| formula | method | result |
|---|---|---|
| cubic CoSi (110)/cubic C (110) interface | r2SCAN+rVV10 | minimum atom–atom distance between film and substrate 1.87 Å |
| ζ-Fe2N-type W2C (101)/rhombohedral NaTmS2 (0001) interface | r2SCAN+rVV10 | minimum atom–atom distance between film and substrate 2.39 Å; interface dipole 3.15 eV |
| tetragonal TiAl (101)/bixbyite Gd2O3 (110) interface | r2SCAN+rVV10 | minimum atom–atom distance between film and substrate 1.84 Å; interface dipole 2.62 eV |
| cubic AcH2 (111)/orthorhombic GeS (001) interface | r2SCAN+rVV10 | minimum atom–atom distance between film and substrate 2.90 Å; interface dipole -2.04 eV |
| monoclinic MoTe2 (001)/tetragonal Ca4Sb2O (001) interface | r2SCAN+rVV10 | minimum atom–atom distance between film and substrate 3.23 Å; interface dipole 0.55 eV |
| fcc Cu (110)/monoclinic Nb2O5 (100) interface | r2SCAN+rVV10 | minimum atom–atom distance between film and substrate 1.93 Å; interface dipole -0.33 eV |
| Fm-3m ZrC(100) on R-3m Ba2NF(0001) | r2SCAN+rVV10 | minimum atom–atom distance between film and substrate 2.20 Å; interface dipole 1.33 eV |
| orthorhombic NbB (010)/hexagonal CdS (10-10) interface | r2SCAN+rVV10 | minimum atom–atom distance between film and substrate 2.46 Å; interface dipole -0.28 eV |
| hexagonal NbSi2 (0001)/half-Heusler NbFeSb (110) interface | r2SCAN+rVV10 | minimum atom–atom distance between film and substrate 2.31 Å; interface dipole 0.68 eV |
| orthorhombic PdGe (111)/cubic ThO2 (111) interface | r2SCAN+rVV10 | minimum atom–atom distance between film and substrate 2.19 Å; interface dipole 0.85 eV |
| rhombohedral Bi3Se4 (0001)/tetragonal XeF2 (110) interface | r2SCAN+rVV10 | minimum atom–atom distance between film and substrate 3.46 Å; interface dipole 0.09 eV |
| hexagonal Co (0001)/rhombohedral Sb2TeSe2 (0001) interface | r2SCAN+rVV10 | minimum atom–atom distance between film and substrate 2.68 Å |